- ordered Ba0.5Sr0.5Hf0.5Ti0.5O3 (Pmmm): PBEsol+U (remark: doubtful: the cell and its end members may not have kept one structure) mixing enthalpy with respect to Amm2 BaSrTi2O6 and Amm2 BaSrHf2O6 10.90 meV/atom